bixbyite indium sesquioxide (#206), zinc–magnesium complex (ZnIn–MgIn), charge -1, spin 1/2, on the In site with 6 O at a mean 2.18 Å and the In site with 6 O at a mean 2.19 Å, about C1 symmetry, nucleus: In with 6 O at 2.13 to 2.25 Å, 4.8 Å from the atom with the most spin by r2SCAN on HSE06 geometries (remark: this charge is never the stable one; the sign means little, as η is near 1) -> quadrupole coupling eQVzz/h of ¹¹⁵In 98.1 MHz